Simulation summary

Crystal; System; Functional; Remark; Standard deviation of the whole ESR pattern from In, Ga and H hyperfine splittings [mT]; Standard deviation of the whole ESR pattern from In, Ga and H hyperfine splittings (without the nucleus that adds most) [mT]; Participation ratio of the spin (as a share of a cell of about 170 atoms)
amorphous InGaZnO4 (cooled at 270 K/ps); "interstitial H (charge 0; as H on metal; nearest metals Zn at 1.7 Å, Ga at 2.4 Å, Zn at 2.5 Å, Ga at 2.8 Å and In at 3.0 Å)"; HSE06 on r2SCAN geometries; "not checked against measurements; a learned potential made the glass; the structure isn't a minimum in HSE06; this form is never the stable one in HSE06"; 18.9; 7.0; 0.029